Calculated properties

SrPuO2Cl (P21/m) by r2SCAN shifted to the HSE06 gap => refractive index at 589 nm (at 54° from a) 1.92, refractive index at 589 nm (at 35° from c) 2.00, refractive index at 589 nm (along b) 2.17
H2 K1 Na1 O2 (I4/mcm) by r2SCAN shifted to the HSE06 gap => refractive index at 589 nm (across c) 1.53, refractive index at 589 nm (along c) 1.51
CsICl2 (R-3m) by r2SCAN+rVV10 shifted to the HSE06 gap => refractive index at 589 nm (across c) 1.50, refractive index at 589 nm (along c) 2.05
Po1 Ra2 Se2 (I4/mmm) by r2SCAN+rVV10 shifted to the HSE06 gap => refractive index at 589 nm (across c) 2.52, refractive index at 589 nm (along c) 3.52
K1 O12 Th2 V3 (C2/c) by r2SCAN shifted to the HSE06 gap => refractive index at 589 nm (at 35° from c) 1.99, refractive index at 589 nm (along b) 2.09, refractive index at 589 nm (at 46° from a) 2.12
Cl8 Fe2 Sc1 (Cm) by r2SCAN+U+rVV10 shifted to the HSE06 gap => refractive index at 589 nm (at 30° from c) 1.84, refractive index at 589 nm (along b) 1.85, refractive index at 589 nm (at 32° from a) 1.97
Ga2 K2 Se3 (C2/m) by r2SCAN+rVV10 shifted to the HSE06 gap => refractive index at 589 nm (along a) 2.52, refractive index at 589 nm (along b) 2.53, refractive index at 589 nm (perpendicular to the ab plane) 2.65
Rb3YPu2Te6 (C2/m) by r2SCAN+rVV10 shifted to the HSE06 gap => refractive index at 589 nm (nearly perpendicular to the ab plane) 2.35, refractive index at 589 nm (at 37° from b) 2.64, refractive index at 589 nm (at 36° from a) 2.70
C₂₃H₄₅N₃O₃ (P1) by r2SCAN+rVV10 shifted to the HSE06 gap => refractive index at 589 nm (at 28° from c) 1.56, refractive index at 589 nm (at 23° from b) 1.62, refractive index at 589 nm (at 30° from a) 1.65
K3 Mn1 O3 (P2₁/c) by r2SCAN+U shifted to the HSE06 gap => refractive index at 589 nm (at 41° from a) 1.69, refractive index at 589 nm (along b) 1.83, refractive index at 589 nm (at 47° from c) 1.87
Cs1 In1 O4 Si1 (Imm2) by r2SCAN shifted to the HSE06 gap => refractive index at 589 nm (along a) 1.65, refractive index at 589 nm (along b) 1.67, refractive index at 589 nm (along c) 1.66
Br2 Cl4 K2 Zr1 (C2/m) by r2SCAN+rVV10 shifted to the HSE06 gap => refractive index at 589 nm (at 11° from c) 1.84, refractive index at 589 nm (along b) 1.84, refractive index at 589 nm (at 46° from a) 1.91